Computed values

r2SCAN+rVV10 gives TiSbTe4 (C2/m, #12) a formation enthalpy of -0.41 eV atom⁻¹. r2SCAN+rVV10 gives Zn3InBi3 (P3) a formation enthalpy of 0.01 eV atom⁻¹. r²SCAN gives Zr2AuIn2 (P-4m2, #115) a formation enthalpy of -0.53 eV atom⁻¹. r2SCAN+U gives NiIr2O5 (Cmcm) a formation enthalpy of -0.81 eV atom⁻¹. r²SCAN predicts that Gd2MoO5 (P42/m, #84) has a formation enthalpy of -3.12 eV atom⁻¹. r2SCAN+rVV10 gives Mg3SbP (P4/nmm, #129) a formation enthalpy of -0.52 eV atom⁻¹. r2SCAN+rVV10 predicts that GeSb2O7 (P21212, #18) has a formation enthalpy of -1.59 eV atom⁻¹. r²SCAN predicts that SrZnAl2S5 (C222) has a formation enthalpy of -1.44 eV atom⁻¹. r²SCAN predicts that Y2ReC2 (Pnma) has a formation enthalpy of -0.55 eV atom⁻¹. optB86b-vdW gives Ra2Ba3Pb2Te4 (R-3m, #166) a formation enthalpy of -1.41 eV atom⁻¹. r²SCAN gives rhodium sesquioxide (Rh2O3) (Immm, #71) a formation enthalpy of -0.69 eV atom⁻¹. Measurements on Rh2O3 (phase not stated) find a formation enthalpy of -383 kJ/mol (298 K). r2SCAN+rVV10 gives Sc2TiSnO6 (P-3c1, #165) a formation enthalpy of -3.23 eV atom⁻¹. r²SCAN gives NaLaRu4As4 (P4mm, #99) a formation enthalpy of -0.53 eV atom⁻¹. r2SCAN+U predicts that NaPr2Cl6 (P42/m, #84) has a formation enthalpy of -2.27 eV atom⁻¹. r2SCAN+rVV10 gives AgAu2NpSe6 (C2/m) a formation enthalpy of -0.42 eV atom⁻¹. GGA-PBEsol predicts that TiNbMn4 (P63mc, #186) has a formation enthalpy of -0.21 eV atom⁻¹. r²SCAN predicts that RbKZrCl3F3 (P-3) has a formation enthalpy of -2.97 eV atom⁻¹. r2SCAN+rVV10 predicts that Mn2Zn3Sb4 (Cm) has a formation enthalpy of -0.08 eV atom⁻¹. r²SCAN gives Rb2SrTc2O5F2 (I4/mmm, #139) a formation enthalpy of -2.36 eV atom⁻¹. r²SCAN predicts that Ba2TaO5 (Immm) has a formation enthalpy of -2.81 eV atom⁻¹. r²SCAN predicts that ZnGa2SiN4 (Pc, #7) has a formation enthalpy of -0.80 eV atom⁻¹. r2SCAN+rVV10 predicts that Cu2SnPS4F (P21/c, #14) (no spin) has a formation enthalpy of -0.70 eV atom⁻¹. r²SCAN gives LiBe4P3 (R-3m) a formation enthalpy of -0.44 eV atom⁻¹. r²SCAN predicts that CsAgF6 (Fm-3m, #225) has a formation enthalpy of -1.49 eV atom⁻¹. r²SCAN gives Ba3FeWN5 (Pnma, #62) a formation enthalpy of -0.97 eV atom⁻¹. r²SCAN predicts that Sc3B (R-3m, #166) has a formation enthalpy of -0.32 eV atom⁻¹. r²SCAN predicts that Ca2Os2O7 (Imm2, #44) has a formation enthalpy of -2.02 eV atom⁻¹. r²SCAN gives HfMnSiH (Pnma, #62) (no spin) a formation enthalpy of -0.45 eV atom⁻¹. r²SCAN gives Zr4Sb2O13 (C2/c) a formation enthalpy of -2.87 eV atom⁻¹. rev-vdW-DF2 gives Ge2Te3 (R-3m, #166) a formation enthalpy of -0.03 eV atom⁻¹. r2SCAN+rVV10 gives BiCrBPTe6 (P1, #1) a formation enthalpy of -0.18 eV atom⁻¹. r²SCAN gives NiGe3 (P-1, #2) a formation enthalpy of -0.07 eV atom⁻¹.